First-principles data

| compound | space group | case | method | remark | result | measured |
|---|---|---|---|---|---|---|
| chromium antimony trisulfide (CrSbS3) | R-3 | - | r²SCAN+rVV10 | - | theoretical least direct gap 0.92 eV | - |
| SrCuSb2O5 | P-1 | - | r²SCAN | - | volume 17.1 Å³/atom | - |
| HgNi6O7 | P-3m1 | (01-13) face | r²SCAN+U | - | ionization energy 5.13 eV | - |
| La3TiO6 | P2_1/c | - | r²SCAN+U | - | formation energy -3.56 eV/atom | - |
| Mo4O5 | I4_1/amd | - | r²SCAN | - | largest atomic moment 0.20 μB; magnetisation 0.00 T; size of the spin polarisation at Fermi level 0.00 %; lead of parallel spins over the best other order -10 meV per magnetic atom | - |
| Zr2W3B3 | Cmcm | - | r²SCAN | - | volume 13.1 Å³/atom | - |
| CaMnTiN3 | Pnma | - | r²SCAN+rVV10 | - | net magnetic moment 0.00 μB/atom | - |
| HfTi2S6 | P-31m | - | HSE06 | - | theoretical least direct gap 1.58 eV; theoretical band gap with spin-orbit coupling 0.90 eV | - |
| Y3AlSb4 | Pmm2 | spin-unpolarized | r²SCAN+rVV10 | - | theoretical band gap 0.00 eV | - |
| Cu5Ti5Ta4NbO25 | Pnma | - | r²SCAN | - | volume 14.5 Å³/atom | - |
| Cs2RbIn6 | P4/mmm | - | r²SCAN | - | formation energy -0.24 eV/atom | - |
| ZrMnPd6 | P4/mmm | - | r²SCAN | - | density 10.53 g/cm³; energy above competing phases 1 meV/atom; cohesive energy 4.81 eV/atom; states at Fermi level 0.61 per eV per atom | - |
| NaIn4SnSb3 | P-43m | start: HSE06 | G₀W₀@HSE06 with spin-orbit coupling | - | margin of the class by G0W0 0.31 eV; inversion energy by G0W0 (negative if inverted) -0.31 eV; lasting inversion energy by G0W0 -0.31 eV | - |
| Nb10V14InSn7H2 | Cmmm | - | r²SCAN | - | largest atomic moment 1.69 μB; magnetisation 0.00 T; size of the spin polarisation at Fermi level 0.00 % | - |
| V6SiB | Pmc2_1 | - | r²SCAN | - | volume 12.3 Å³/atom | - |
| mercury telluride (HgTe) | P4_2/mnm | - | r²SCAN+rVV10 | - | density 7.43 g/cm³; energy above competing phases 57 meV/atom; cohesive energy 1.73 eV/atom; states at Fermi level 0.00 per eV per atom | HgTe (F-43m): density 8.08 g/cm³ (single crystal, 298 K), cohesive energy 1.65 eV per atom |
| Cs2TlMnCl6 | P4/mmm | - | r²SCAN+rVV10 | - | largest atomic moment 4.18 μB; magnetisation 0.00 T; size of the spin polarisation at Fermi level 0.00 %; lead of parallel spins over the best other order -11 meV per magnetic atom | - |
| Cr3Si4O12 | P-1 | - | r²SCAN+U+rVV10 | the magnetic order is undecided | largest atomic moment 3.08 μB; magnetisation 0.10 T; lead of parallel spins over the best other order -24 meV per magnetic atom | - |
| Ga4GeSb2Se | I-42m | - | r²SCAN+rVV10 | - | shear modulus 35 GPa; Young's modulus 87 GPa | - |
| ScFeGe | P-62m | - | r²SCAN | - | bulk modulus 111 GPa | - |
| Mo4Ir5Ge | Amm2 | - | r²SCAN | - | formation energy -0.26 eV/atom | - |
| CrRuP | Pnma | (201) face | r²SCAN | - | surface energy 2.04 J/m2 | - |
| L12 Ni3Sn | Pm-3m | - | r²SCAN | - | shear modulus 86 GPa; Young's modulus 224 GPa | - |
| LaRh | P6_3/mmc | - | r²SCAN | - | density 8.07 g/cm³; cohesive energy 5.21 eV/atom; states at Fermi level 0.235 per eV per atom | - |
| BaCu3O4 | Cmmm | - | r²SCAN | - | density 5.45 g/cm³; cohesive energy 4.44 eV/atom | - |
| Be5SiC2N2 | Pmmn | (021) face | r²SCAN | - | ionization energy 3.82 eV | - |
| MgZnTe2 | P-4m2 | light: 520, lifetime: 1, gap: G0W0, bands: semilocal | a photovoltaic cell's simulation (drift-diffusion, with G0W0's gap and AMSET on r²SCAN's bands) | - | cell efficiency under the laser at 520 nm 0.00 % | - |
| Bi3O2SeSCl | I4mm | - | r²SCAN+rVV10 | - | shear modulus 27 GPa; Young's modulus 71 GPa | - |
| Mg2Mn2SnSb | P4mm | - | r²SCAN | - | bulk modulus 55 GPa | - |
| Bi2IrVTe6 | I4/mmm | - | r²SCAN+rVV10 | - | largest atomic moment 2.00 μB; magnetisation 0.00 T; size of the spin polarisation at Fermi level 0.00 %; lead of parallel spins over the best other order -42 meV per magnetic atom | - |
| Cu3VS3 | P6_3/mmc | - | r²SCAN+rVV10 | the magnetic order is undecided | largest atomic moment 1.45 μB; magnetisation 0.00 T; size of the spin polarisation at Fermi level 0.00 %; lead of parallel spins over the best other order 0.0 meV per magnetic atom | - |
| chromium antimonate (CrSbO4) | I4_1md | - | a study of an altermagnet's splitting in HSE06 (with r²SCAN+U's k-mesh correction) | from a coarse k-mesh | mean altermagnetic splitting in HSE06 0.082 eV | - |